Calculations on the gas-phase ligand exchange RhCl3 + Ga(CH3)3 → Rh(CH3)Cl2 + Ga(CH3)2Cl with r2SCAN-D4//ωB97X-D3(BJ) (remark: not checked against measurements; a ground state's spin is unsure) yield a reaction enthalpy at 298 K of -151.3 kJ/mol.